WC predicts that rhombohedral La$_2$PdCuO$_6$ (R$\bar{3}$, rhombohedral) (remark: doubtful: it includes the strain energy of another functional's geometry) has a formation energy per atom of -2.14 eV/atom.

DFT-LDA gives rhombohedral PtN$_2$O$_2$ (R$\bar{3}$m, rhombohedral) (+1.2% uniaxial deformation along [1$\bar{1}$00]) a calculated E$_g$ (direct) of 2.065 eV.

HSE predicts that orthorhombic NbWNi$_2$Rh$_2$ (Imm2, orthorhombic) has a calculated E$_{gap}$ of 0.00 eV.

PET-OMat-S (machine-learned potential) gives orthorhombic Li$_2$MgCl$_4$ (Cmmm, orthorhombic) a mean atomic volume of 20.0 Å^3/atom.

GGA-PBEsol gives monoclinic Au$_7$Al$_3$ (C2/m, monoclinic) a mean density of states in a window of roughly ±0.2 eV centred on E$_F$ of 0.243 states/eV per atom.

r²SCAN predicts that rhombohedral HfZrCSi (R3m, rhombohedral) has a mean atomic volume of 15.8 Å^3/atom.

r²SCAN predicts that NpNi2Ge2 (P4/mmm) (+1% uniaxial strain along [001]) has a mean atomic volume of 16.2 Å^3/atom.

r²SCAN gives monoclinic CaNi$_2$Sb$_2$ (C2/m, monoclinic) a mean density of states in a window of roughly ±0.2 eV centred on E$_F$ of 0.463 states/eV per atom and an energy per atom referenced to the I4/mmm structure of -12.07 meV/atom.

HSE predicts that monoclinic Sc$_4$Te$_3$S$_4$ (C2/m, monoclinic) (in the unit cell of Y$_4$Te$_3$S$_4$) (remark: doubtful: a control may not isolate what it is meant to, or may not be quite as described) has a calculated E$_g$ (direct) of 1.330 eV.

r²SCAN gives rhombohedral PbSnO$_3$ (R$\bar{3}$c, rhombohedral) (at a pressure of 6 GPa) an enthalpy difference with respect to the Fd$\bar{3}$m structure of -164.0 meV/atom.

HSE06+D3 gives monoclinic C$_{16}$H$_{24}$Br$_4$CuN$_2$ (C2, monoclinic) (in the unit cell of C$_{16}$H$_{24}$Cl$_4$CuN$_2$) a magnetic moment per atom of 0.02 μ_B/atom.

r²SCAN gives tetragonal Pu$_2$SOF$_2$ (P$\bar{4}$m2, tetragonal) (ordering with P$\bar{4}$m2 symmetry, 100% of pairs unlike) a maximum spin magnetic moment on a single atom of 4.545 μB and a total energy with respect to the P$\bar{4}$m2 configuration with 33% unlike-atom pairs of -188.4 meV/atom.